Calculated properties

crystal; symmetry; system; method; remark; result
amorphous Al2O3 with 7.2 OH per nm²; -; "reaction C6H6N* + H* → aniline at a full inhibitor layer of aniline (bound by aniline + OH* → C6H6N* + H2O; 4.5 per nm²), 1.11 nm² cell"; rev-vdW-DF2//r2SCAN+rVV10; "r2SCAN+rVV10 missed its lab check on layers' densities and losses; one patch of a glass that a learned potential made; the slab has a lower form"; "reaction barrier 0.16 eV; ΔE_r (products adsorbed on the surface) -0.49 eV; reaction energy after desorption of the gaseous product 1.03 eV; product desorption energy 1.52 eV"
bare anatase TiO2(101); -; "surface O atom (bonded to Ti, and to Mo of the adsorbate; 0.3 Å above the adsorbate-free surface's top heavy atom) beside reacted MoF6 (split into F5Mo (on O and Ti) and F (on Ti)), coverage 0.86 per nm²"; r2SCAN on r2SCAN+rVV10 geometries; other products may be lower; net Bader charge of the oxygen atom in the ground state -0.91 e
bare bixbyite In2O3(111); -; reaction InCl3(en)* + 3 H* (on O) → In vacancy holding 3 H + InCl3(en)(g) (en = ethylenediamine) at a top In atom (originally bonded to 5 O), 1.78 nm² cell; HSE06-D3(BJ)//r2SCAN+rVV10; "not checked against measurements; a state may be metastable; the last uptake includes an O atom's return to its site"; E_des of the etch product 3.75 eV
polar orthorhombic (Pca21) Hf0.5Zr0.5O2 with Ga on 3.12% of the cation sites and F on 1.56% of the anion sites; -; stress-free, one quasi-random Zr16Hf15GaO63F cell, uniform polarization reversal with the polar and spacer layers swapping roles; HSE06 on r2SCAN+rVV10 geometries; "not checked against measurements; may be too low, as this method's own top may lie elsewhere; another path to the same state is lower"; polarisation switching barrier 47.9 meV per formula unit
Ga(NMe2)3 adsorbed on hydroxylated wurtzite ZnO(10-10), with 3.0 terminal OH, 3.0 bridging OH and 3.0 H2O per nm²; -; coverage 0.75 × 10¹⁴ cm⁻², molecular state; ωB97M-V//r2SCAN+rVV10; "not checked against measurements; counts from the monomer, though the vapour can be largely dimers; at best metastable, as a reacted form is lower in r2SCAN+rVV10; a bond of the surface opens"; adsorption energy, defined as E(adsorbate/surface) − E(surface) − E(free adsorbate) -1.59 eV
O-deficient, N-doped tetragonal ZrO2 (P42/nmc) with 3.12% N on anion sites and 1.56% compensating vacancies on O sites; -; Zr32O61N2 supercell, cell shape and volume relaxed to zero stress; r2SCAN+rVV10; not checked against measurements; "pseudocubic short-axis length 5.084 Å; length of the middle pseudocubic axis 5.089 Å; maximum pseudocubic lattice parameter 5.181 Å"
aqueous-phase attack of the OH⁻ ion that cleaves the Si–N bond of Si(NHSiH3)(NH2)2-NHSiH3 (a cluster representing silicon nitride); -; 3 added explicit waters, c(etchant) = 1 mol/L, along the associative path; ωB97M-V/C-PCM//B3LYP-D4; "this method missed its lab check; the change with temperature is unreliable; ωB97M-V's Si-N barriers are far below those from measured etch rates"; base-10 logarithm of the per-bond Eyring rate in s⁻¹ at 80 °C and an etchant concentration of 1 mol L⁻¹ 1.2
the reaction Ru(EtCp)(dmpd)* → Ru(CH3C(CH)CHC(CH2)CH3)(EtCp)* + H* on Ru(0001) precovered with 7.5 NH per nm²; -; 1.59 nm² cell, dmpd: 2,4-dimethylpentadienyl; RPBE//rev-vdW-DF2; the reactant is unbound in this method, so this means little; activation energy (E_a) relative to the adsorbed reactant state 1.68 eV
tetragonal MoSi2; I4/mmm, no. 139; free-standing [100] NW (diameter 1.65 nm), 51-atom Mo17Si34 repeat unit, axial transport at 300 K; RPBE on rescaled r2SCAN geometries; "not checked against measurements; functionals differ widely on its moments; its moments gain little, and may vanish with more k-points; the k-mesh may miscount a channel"; "Sharvin conductance at a Fermi-level offset of -0.2 eV 8.61 G₀; Sharvin conductance at a Fermi-level offset of -0.1 eV 8.40 G₀; Sharvin conductance at a Fermi-level offset of +0.1 eV 7.36 G₀; Sharvin conductance at a Fermi-level offset of +0.2 eV 7.07 G₀"
a-Si:H with C_H = 10 at.% (simulation cell: H12Si108); -; one Ar atom, bottleneck of one supercell, 16-atom Si ring, centered 1.36 Å from the nearest atom of the pristine host, shortest guest–host distance 2.23 Å for Ar···H; r2SCAN+rVV10; a learned potential made the glass; "length of the activated jump 5.7 Å; largest shift in position of a glass atom from before to after the hop 0.3 Å; energy barrier for that single jump from its higher-energy side at coarser settings 1.62 eV; barrier height of that single hop above the lower of its two minima, at coarser numerical settings 1.83 eV"
adsorbed layer of I atoms on Ir(111); -; A = 1.03 nm²; optB88-vdW//rev-vdW-DF2; -; "adsorbate formation energy averaged over the layer, 6.8 nm⁻², with the chemical potential set by I2(g) -1.60 eV; adsorbate formation energy averaged over the layer, 7.8 nm⁻², with the chemical potential set by I2(g) -1.45 eV; adsorbate formation energy averaged over the layer, 8.7 nm⁻², with the chemical potential set by I2(g) -1.19 eV"
amorphous gallium-zinc oxide (1:2 Ga:Zn); -; "O atom (bonded to 1 Ga and 2 Zn; 2.87 Å from the defect) at interstitial H (charge +1; as a hydroxyl; nearest metals Ga at 2.4 Å, Zn at 2.5 Å, Zn at 2.6 Å, Ga at 2.8 Å and Zn at 3.1 Å)"; LAK on r2SCAN geometries; "such values missed their lab check; a learned potential made the glass; the sign means little, as η is near 1"; C_Q (e²qQ/h) of ¹⁷O -2.75 MHz
GaN(10-10), with one OH on each top Ga and one H on each top N; -; etch step *NH + HF(g) → F (on 1 H) + *NH-H (HF splitting its H-F bond), 0.99 nm² cell; r2SCAN+rVV10; -; "highest occupied level of the slab relative to the vacuum level before reaction -6.52 eV; energy of the lowest unoccupied state of the initial slab, referenced to vacuum -3.64 eV"
the aqueous cleavage of the Al-O bond of [Al(OH)3-OSi(OH)3]⁻ (a cluster model of a silicate of Al) by water; -; 3 further explicit waters, in pure water, hydrolysis; PBE0-D3(BJ)/SMD//B3LYP-D4; "this method missed its lab check; includes the metal's uptake of water; the metal may hold too few waters; forms with a further bridge, which can be much lower, were left out"; "ΔG(separated reactants → reactant complex) at 25 °C -6.5 kJ/mol; Gibbs energy of the transition state relative to the separated reactants (Al-O breaks and 2 H transfers, 25 °C) 60.2 kJ/mol; product-complex free energy at 25 °C, referenced to the free reactants 8.5 kJ/mol"
clean Ge(001)-(2×1) surface, ε_xx = ε_yy = −1.5%; -; reaction PH3(g) → PH2* + H* (dissociative adsorption) at the two atoms of one dimer (bare Ge and bare Ge), surface supercell of 2.48 nm²; r2SCAN+rVV10; -; "d(P–Ge) at the TS (bond formed) 2.35 Å; d(H–Ge) at the TS (bond formed) 1.94 Å; d(P–H) at the TS (bond cleaved) 1.65 Å; ν_i(TS), lower bound 887 cm⁻¹"
gas-phase dissociation BH2(OH2)⁻ (in loosely held pieces) → BH(OH2)⁻ (as loosely held pieces) + H; -; -; ωB97M-V//ωB97X-D3(BJ); not checked against measurements; ΔE_diss(0 K) 3.66 eV
h-BN; P63/mmc, no. 194; Cr interstitial defect (Cr_i); r2SCAN+rVV10; a lower state may be missing; "number of unpaired electrons (q = +2) 4; number of unpaired electrons (q = +1) 5; number of unpaired electrons (q = 0) 0.0; number of unpaired electrons (q = -1) 3; Cr local moment for q = +2 (PAW sphere) 3.31 Bohr magnetons; Cr local moment for q = +1 (PAW sphere) 3.75 Bohr magnetons"
zinc-blende BAs; -; Ru interstitial defect (Ru_i), under the most favourable growth conditions for the dopant, Δμ_Ru = -1.35 eV relative to the elemental phase; r2SCAN with HSE06 band edges; "a lower state may be missing; the defect may not keep this charge in a larger cell; not checked against measurements"; formation energy (charge -2, Fermi level at VBM) 10.28 eV
amorphous HfO2 on amorphous InGa3Zn2O8; -; "Ga atom (bonded to 5 O at 1.89 to 2.03 Å; 0.2 Å into the amorphous InGa3Zn2O8 from the interface) in a stack"; HSE06 ΔSCF; "atoms' shifts narrowly missed their lab check; one small model of the interface"; Ga 2p binding energy shift relative to the average inside the amorphous InGa3Zn2O8 -0.04 eV
SiH4(a) → SiH3(a) + H(a) on the Mo(110) surface with a preadsorbed oxygen density of 8.0 atoms/nm²; -; A = 1.12 nm²; harmonic transition-state theory on rev-vdW-DF2; "this method missed its lab check on clean surfaces' barriers; the layer rearranges into a higher form than its reference, and a lower one may exist"; common logarithm of the reaction probability per surface collision from the gas phase at 300 °C, layer blocking not included 0.0
hydrogen interstitial (H_i) in amorphous In-Zn oxide with In:Zn = 2:1; -; averaged across samples; r2SCAN + transition-state theory; "a learned potential made the glass; the activation energy is too high, to judge by measurements"; E_a of defect diffusion in charge state +1, 100–400 °C 1.27 eV
CHCHCHC* ⟶ CHCHC* + CH* dissociation on the mixed Ru/Si-terminated (110) facet of RuSi (CsCl type); -; -; harmonic transition-state theory on rev-vdW-DF2; this method missed its lab check on barriers; "lg(k_fwd/s⁻¹) at 200 °C -2.6; lg(k_fwd/s⁻¹) at 300 °C 0.2; lg(k_fwd/s⁻¹) at 400 °C 2.1; log10 of the backward rate constant in site⁻¹ s⁻¹ at 300 °C and unit coverages 2.5"
Si(100)-(2×1), with one Cl on each dimer atom; -; "etch step (*Ge)2SiCl2 → the surface without it + SiCl2(g) (SiCl2 leaving; once the site has reacted with 1 Cl2; Ge in place of two of the site's Si neighbours), 1.18 nm² cell"; rev-vdW-DF2//r2SCAN+rVV10; "not checked against measurements; includes the strain of a crowded layer"; ΔE_rxn before desorption of the products 0.46 eV
[Cu(C5H7O2)(H2O)4]+ (solvent: water); -; "octahedral, doublet, ligand bound by 2 carbonyl O; ligand, in any protonation state: acetylacetonate"; B3LYP-D4/C-PCM with no outer waters; -; "bond distance d(O–H) for the H with the most positive atomic charge 0.972 Å; zero-point vibrational energy 544.1 kJ/mol; coordination number of copper 6"
amorphous InGaZnO_x (In/Ga/Zn molar ratio 5/1/3); -; O atom (bonded to 4 In at 2.14 to 2.47 Å), melt-quench model no. 4, without defects; LAK on r2SCAN geometries; "such values missed their lab check; a learned potential made the glass"; C_Q (e²qQ/h) of ¹⁷O -3.30 MHz
tetragonal SrPd2Si2; I4/mmm, no. 139; relaxed using the r2SCAN functional; HSE06; -; "ρλ along the a axis at constant λ 10.8 ×10⁻¹⁶ Ω m²; resistivity–mean free path product for transport along c, constant-λ approximation 11.5 ×10⁻¹⁶ Ω m²; resistivity times electron mean free path (same λ for all states, from the directional mean of the conductivity) 11.0 ×10⁻¹⁶ Ω m²"
gas-phase reaction SnMe3Et → SnMe3 + Et; -; -; a collision-limit estimate on ωB97M-V//PBE0-D3(BJ); not checked against measurements; "upper limit of log10 k∞ (k∞ in s⁻¹) at 200 °C -10.8; upper limit of log10 k∞ (k∞ in s⁻¹) at 300 °C -5.5; upper limit of log10 k∞ (k∞ in s⁻¹) at 400 °C -1.8"
(0001) face of beta-Si3N4 carrying 6.0 NH2 sites and 6.0 NH sites per nm²; -; band of the N-H stretch of hydrogen-bonded NH bonded to two Si (one mode per cell) at the reacting site after the step N-H* + SiH3(NiPr2) → N-SiH3* + HNiPr2, simulation cell of 1.5 nm²; r2SCAN+rVV10; "such values missed their lab check in r2SCAN+rVV10; the product may have lower forms; rough for a hydrogen-bonded group"; 0→1 transition wavenumber (Morse oscillator estimate) 3223 cm⁻¹
bare AlN(10-10); -; "F atom (in F4W; bonded to W, and to Al of the surface; one of 2 alike) of reacted WF6 (split into F4W (on Al and N) and 2 × F (on Al)), coverage 1.08 per nm²"; r2SCAN+rVV10; other products may be lower; "fluorine–tungsten bond length 2.26 Å; interatomic distance of the F-Al bond (adsorbate to substrate) 1.71 Å; vertical distance above the highest heavy atom of the adsorbate-free surface 1.6 Å"
an adlayer of atomic Br on Al-terminated γ-TiAl(110); -; 1.37 nm² cell; rev-vdW-DF2; "not checked against measurements; the surface itself rearranges; at best metastable in rev-vdW-DF2; may be far too high, as forms that rebuild the surface were set aside"; adsorbate formation energy averaged over the layer, 9.5 nm⁻², with the chemical potential set by Br2(g) -1.81 eV
Hf0.5Zr0.5O2:Mn (3.12 cat%) in the monoclinic P21/c phase with compensating V_O on 1.56% of sites; -; no applied stress, one SQS realization with cell contents Zr16Hf15MnO63; r2SCAN; not checked against measurements; energy relative to the polar o-phase (Pca2_1) -53.6 meV per formula unit
graphene-supported Ir_2 cluster; -; unreacted adsorbed state; r2SCAN+rVV10; this method missed its lab check; energy of the heaped or upright form less the flat-lying form -0.37 eV